Cu2HfP2 (C2/m, no. 12) was studied in DFT-LDA, where its density of electronic states g(E) within roughly 0.4 eV on either side of the Fermi level equals 0.166 states/eV per atom.

Y substituting for Zr in HfZrNi2Ge4 (P4mm) (1 in 4) was studied in MS0, where its density of electronic states g(E) within roughly 0.4 eV on either side of the Fermi level equals 0.601 states/eV per atom.

Within v2-sregTM, Hf3Ru4Fe (P4/mmm) is found to have a density of electronic states g(E) within roughly 0.4 eV on either side of the Fermi level of 0.380 states/eV per atom, a spin polarization around the Fermi energy of 9.63 % and a maximum spin magnetic moment on a single atom of 3.246 Bohr magnetons.

Within HSE06 hybrid DFT, TaCoAl2 (P4/mmm, no. 123) is found to have a density of electronic states g(E) within roughly 0.4 eV on either side of the Fermi level of 0.305 states/eV per atom.